Calculated properties

* zincblende GeSi, cadmium-on-silicon substitution (Cd_Si), ordered cell, defect charge -2: PBEsol distance between Cd and its 4 nearest Ge neighbours 2.50 Å, Cd–Ge bond-stretching force constant (4 nearest Ge neighbours) 7.0 eV/Å²